ordered Cd0.6Zn0.4Te (R3m), +3% uniaxial strain along [11-20]
functional: PET-OMat-S (machine-learned potential)
minimum optical phonon frequency ω_min at the Γ point (imaginary modes negative): 22.41 cm-1

V6C5 (C2/m), on the lattice of Nb6C5
functional: DFT-PBEsol
minimum optical phonon frequency ω_min at the Γ point (imaginary modes negative): 157.6 cm-1

Ga2CO (I-42d)
functional: SevenNet-0 (machine-learned potential)
minimum optical phonon frequency ω_min at the Γ point (imaginary modes negative): 110.8 cm-1

FrCs3Br4 (Cmmm)
functional: PBEsol+D4+SOC
minimum optical phonon frequency ω_min at the Γ point (imaginary modes negative): 20.90 cm-1